First-principles data

Compound; Symmetry; Case; Theory; Remark; Result
theta-tantalum nitride; P6̄m2; substitutional vanadium impurity at the Ta site, 1 in 18; PBEsol+DMFT; -; "largest persistent d-electron local moment in the paramagnet 0.081 μB; largest instantaneous d-shell moment m_inst 1.649 μB"
BaSrMgSi₂O₇; P2₁; -; r²SCAN; doubtful; orientationally averaged effective hole mass (harmonic average) 4.648 m_e
CdZnS2; I-42d; -; PBEsol; -; "isotropic shear modulus μ (Hill approximation) 24.83 GPa; E_VRH 66.60 GPa; single-crystal elastic constant C11 90.63 GPa; single-crystal elastic constant C12 60.72 GPa; single-crystal elastic constant C13 59.93 GPa; single-crystal elastic constant C33 86.35 GPa"
ScSb₅Se₆Te₃; Cm; -; r2SCAN+rVV10; -; orientationally averaged effective hole mass (harmonic average) 0.287 m_e
orthorhombic TlO₄Cl; -; -; TASK; -; theoretical energy gap 7.15 eV
(101̄0) Pd₂AgZn₆ surface; P6̄2m; 19.2 Å film; HISS; -; vacuum work function 4.65 eV
ordered ScTe₀.₅S₀.₅; R3m; -; r²SCAN; -; "unit cell dimension a 3.815 angstrom; lattice parameter c 20.20 angstrom"
Li₂PbSnS₂Se₂; C2; O_S center, 1 in 8; HSE06; -; substitution energy -1.10 eV
Fr2AsOF5; I4mm; -; LDA; -; theoretical min. direct gap 3.328 eV
CaPtH₄; -; slab model of the (001) surface, about 10 Å thick (on the ordered crystal's own axes), with Cl for the outermost H; PBEsol; -; "thickness d from the bottommost to the topmost atom 11.00 angstrom; substituent–host nearest-neighbor distance in the film 2.431 angstrom"
Sr5LuO12; Cm; close pair; rMS-RPBEl; doubtful: it includes the strain energy of another functional's geometry; pair interaction energy (negative = attractive) -0.213 eV
Ta₅Mo₄Co; P4/mmm; -; PBEsol; -; "single-crystal elastic constant C33 403.5 GPa; single-crystal elastic constant C44 60.23 GPa; Poisson's ratio ν_H in the Hill approximation 0.348; polycrystalline longitudinal sound velocity 5.012 km/s; isotropic aggregate V_S 2.420 km/s; Debye temperature (elastic) 322.4 K"